Computed values

| compound | symmetry | functional | remark | result |
|---|---|---|---|---|
| tetragonal Mn2Pd5Sb | I4/mmm | HSE | not the ground state | calculated band gap 0.0 eV |
| monoclinic PtPdHf10 | C2/m | GGA-PBEsol | - | formation energy -0.2 eV/atom |